## ScMgKH₆ (P6̄m2, no. 187)
r2SCAN results
theoretical density: 2.071 g/cm3
mean NN distance: 2.107 Å
cell length a: 5.795 Å
c lattice constant: 3.154 Å
mean bond length between the Sc site and its 6 nearest neighbours: 2.006 Å

## MoZrO₅ (I4mm, no. 107), external pressure of 12 GPa
PBEsol results
theoretical density: 4.263 g/cm3
mean NN distance: 1.813 Å
distance from oxygen to the closest atom in its first coordination shell: 1.693 Å
longest center-to-vertex distance in the O coordination polyhedron: 1.986 Å
volume change: -22.31 %

## V4Se3Te5 (P3m1)
rev-vdW-DF2 results
theoretical density: 6.396 g/cm3
mean NN distance: 2.598 Å
cell length a: 3.482 Å
c lattice constant: 26.66 Å
mean bond length between the V site and its 6 nearest neighbours: 2.627 Å

## CuMgO₂ (P6̄m2, no. 187)
PBE results
theoretical density: 4.435 g/cm3
mean NN distance: 2.040 Å
cell length a: 3.533 Å
c lattice constant: 4.152 Å
shortest Cu–X distance (X any atom): 2.040 Å